With r2SCAN+rVV10, we obtain for a single Cu adatom at a B step (with a triangular microfacet) of Cu(111) (remark: this method missed its lab check on metal adatoms) an E_ads at the step foot (vs. free atom, negative = bound) of -3.869 eV.
With r2SCAN+rVV10, we obtain for a lone iridium adatom at a B step on Ir(111) whose edge has magnesium in every second site (remark: this method missed its lab check on metal adatoms; the adatom is metastable, as it's lower once it enters or rearranges the surface; the added element's arrangement is assumed) an E_ads at the step foot (vs. free atom, negative = bound) of -6.504 eV.